Computed values

Crystal	Symmetry	Case	Functional	Remark	Result
Al3P2As	P3m1	Si substituting for As, 1 in 4	revTPSS	doubtful: the moment doesn't fit the electron count, so bands are partly filled on this k-mesh	M_tot per cell 0.556 Bohr magnetons; maximum local spin moment 0.093 Bohr magnetons
Ca₃Cs₃SeI₈	Cm, #8	far pair	DFT (PBEsol)	-	M_tot per cell 2 Bohr magnetons; maximum local spin moment 0.657 Bohr magnetons
TiN3Cl3	P-1	O substituting for Cl (site 3 of 3), 8.33% O	rVV10	-	M_tot per cell 1 Bohr magnetons; maximum local spin moment 0.456 Bohr magnetons
potassium chromite	C2/m, #12	substitutional Sn impurity at the Cr site, 1 in 8	DFT (PBEsol)	doubtful: the run may have ended in a false, metastable or unconverged electronic or spin state	M_tot per cell 2 Bohr magnetons
Ta₂NiS₆	-	neutral S vacancy defect (next to 1 Ni) in a sheet, 27-atom cell	HSE12s	doubtful	M_tot per cell 1.986 Bohr magnetons
AgC4NH3I	P-1	neutral I vacancy, 60-atom cell	r²SCAN+D3(BJ)	-	M_tot per cell 1 Bohr magnetons; maximum local spin moment 0.043 Bohr magnetons
LaYO3	P3m1	neutral La vacancy, 30-atom cell	WC	-	M_tot per cell 3 Bohr magnetons; maximum local spin moment 0.279 Bohr magnetons
HfMn4In	F-43m	neutral In-on-Hf antisite, 24-atom cell	HSE06 hybrid DFT	doubtful	M_tot per cell 54.39 Bohr magnetons
chalcopyrite CuGaS2	I-42d	Te substituting for Cu, 1 in 8	r²SCAN+rVV10	-	M_tot per cell 1 Bohr magnetons; maximum local spin moment 0.222 Bohr magnetons
ZnRb₂Ge	Cmcm, #63	neutral Ge vacancy defect, 32-atom cell	DFT (PBEsol)	doubtful: the moment doesn't fit the electron count, so bands are partly filled on this k-mesh	M_tot per cell 0.502 Bohr magnetons; maximum local spin moment 0.018 Bohr magnetons
CsRbTl2I4	P2/m	neutral Tl vacancy (site 2 of 2), 32-atom cell	LMBJ	-	M_tot per cell 1 Bohr magnetons; maximum local spin moment 0.105 Bohr magnetons
NaAlF4	P21/m	Zn substituting for Al, 1 in 4	r2SCAN meta-GGA	-	M_tot per cell 1 Bohr magnetons; maximum local spin moment 0.239 Bohr magnetons
In6N4PAs	P3m1	neutral In vacancy (site 3 of 6), 36-atom cell	MS1	doubtful	M_tot per cell 0.375 Bohr magnetons; maximum local spin moment 0.064 Bohr magnetons
GaNaAs	C2/m, #12	neutral Ga-on-As antisite defect, 36-atom cell	r²SCAN+D3(BJ)	doubtful	M_tot per cell 0.333 Bohr magnetons; maximum local spin moment 0.044 Bohr magnetons
Mg₂EuH₆	P4/mmm, #123	substitutional Co impurity at the Mg site, 1 in 8	DFT (PBEsol)	-	M_tot per cell 29 Bohr magnetons; maximum local spin moment 6.611 Bohr magnetons
LiRbBr₂	P4/nmm, #129	substitutional Se impurity at the Br site (6-fold site), 1 in 16	r2SCAN meta-GGA	-	M_tot per cell 1 Bohr magnetons; maximum local spin moment 0.577 Bohr magnetons